When ordered InP0.5As0.5 [P-3m1, no. 164] (P-3m1 order with 25% unlike pairs) is calculated with GFN1-xTB (tight binding) (remark: doubtful: it relaxed to a cell whose proportions differ from the given one's by over 8%), the total energy with respect to the P-3m1 configuration with 12% unlike-atom pairs is 5.273 meV atom⁻¹.